CoCp2 adsorbed on bare α-quartz SiO2(0001), closed by siloxane bridges (coverage 0.70 per nm², intact) was studied in r²SCAN+rVV10, where its surface preparation energy (distortion to the adsorption geometry) equals 0.00 eV, its adsorbate deformation energy equals 0.01 eV, its adsorbate-slab interaction energy, excluding deformation energies equals -0.44 eV and its nonlocal dispersion contribution to the adsorption energy equals -0.33 eV.